DFT results

Compound	Space group	Theory	ΔH_f [eV per atom]
orthorhombic AcZr2F11	Ibam	r2SCAN	-4.19
cubic NiRhPdGa	F-43m	r2SCAN	-0.38
CsU2(PO4)3	P21/c	r2SCAN+U	-2.99
tetragonal Ti2PdAu	P4/mmm	r2SCAN	-0.48
NbVRu2Sb2	Pm	r2SCAN	-0.41
cubic Ra2PdAmO6	Fm-3m	r2SCAN	-2.29
tetragonal BaRh2AsP	I4mm	r2SCAN	-1.02
rhombohedral LaMg2Ag2Sn2	R-3m	r2SCAN	-0.44
Au7GaGe2	Cmmm	r2SCAN	0.01
monoclinic Rb2NpI2Cl4	C2/m	r2SCAN+rVV10	-2.01
Ba2Au3Sb	Fmmm	r2SCAN	-0.90
tetragonal Hf2NiRu	P4/mmm	r2SCAN	-0.60
SrCa3Pd	Pm	r2SCAN	-0.29
Sr2Ag3Sn	Cm	r2SCAN	-0.40
triclinic C26H38Cl2N2O4Ru2	P-1	r2SCAN+rVV10	-0.22
Y3RhPt2Al2Sn	Amm2	r2SCAN	-1.12
tetragonal BaAu2GaSn	P4/nmm	r2SCAN	-0.63
cubic La3Rh4Ga4	I-43m	r2SCAN	-0.84
MnAu	P4/mmm	r2SCAN	-0.34
tetragonal Fe2GaAl	P4/mmm	r2SCAN	-0.18
Sc3Pd2In3	P-62m	r2SCAN	-0.76
hexagonal Hf6ZnSb2	P-62m	r2SCAN	-0.48
CuMnTeO6	Pc	r2SCAN+U	-1.28
rhombohedral CsIn2NpBr6	R3	r2SCAN+rVV10	-1.43